Calculations on InBiV₂O₈ (space group I-4m2, no. 119) with LDA+U (remark: doubtful: the cell and its end members may not have kept one structure) yield an alloy formation enthalpy from the I41/amd parent compounds BiVO₄ and InVO₄ of 30.65 meV per atom.